Computed values

Compound; Symmetry; Case; Method; Remark; Result
zirconium trisulfide; Cmcm, no. 63; -; r2SCAN + spin-orbit coupling; The undoped crystal's own electrons and holes change the coefficient by 10 μV/K or more up to 10¹⁸ per cm³ at 900 K, and the second set's often at heavier doping and lower temperature too. Those values hang on the gap, and on giving electrons and holes the same relaxation time. r2SCAN usually makes a gap too narrow. HSE06 gives these bands a gap of 1.82 eV; σ/τ at zero doping and T = 600 K 3.3e-05 ×10¹⁸ per Ω m s
Au(001) on γ-LiAlO2-structured LiAlO2(100); -; -; r2SCAN+rVV10; this method failed a lab check: a work of adhesion's change between two substrates; "ideal work of separation 0.56 J/m2; adhesion work (no more than twice the surface energy of the metal) 0.56 J/m2"
FrMn(O2)Cl3; Pcca, no. 54; -; r2SCAN+U+rVV10; -; "hull distance 183 meV/atom; theoretical density 3.76 g/cc"
thortveitite-type scandium disilicate; -; Mg dopant on a Sc site (MgSc), in the growth that favours it most; r2SCAN with HSE06 band edges; further charges may be stable; E_form (EF at midgap) 0.02 eV
Ba2SiSe4; P21/m, no. 11; Ba vacancy (VBa), site 2e at 0.3 0.25 0.58; HSE06 hybrid DFT; -; "ε(0/2−) − Ev 0.91 eV; Ec − ε(0/2−) 2.34 eV"
zinc-blende GaAs; F-43m; Ga on As's site next to Se on As's site; r2SCAN meta-GGA; -; lowest energy found at a separation of 5.67 Å relative to the nearest-neighbor pair (charge state -1) 0.18 eV
mullite-type Bi2Ga4O9; -; valence-band holes; r2SCAN + spin-orbit coupling; -; "900 K Seebeck coefficient when doped to 1e+18 carriers per cubic centimeter 854 μV K⁻¹; 900 K Seebeck coefficient when doped to 1e+19 carriers per cubic centimeter 655 μV K⁻¹; 900 K Seebeck coefficient when doped to 1e+21 carriers per cubic centimeter 257 μV K⁻¹"
tetragonal PbTiO3(100)/tetragonal Bi2O2Se(101) heterojunction; -; -; r2SCAN+rVV10 with HSE06 band edges; this method missed its lab check; CBO (PbTiO3 relative to Bi2O2Se) 1.65 eV